Calculated properties

## Ag2MnTeO6 [P-31c]
DFT (r2SCAN) results
max. atomic moment: 2.49 Bohr magnetons
net magnetization: 0.00 T
min(E_non-FM) − EFM: -2 meV per magnetic atom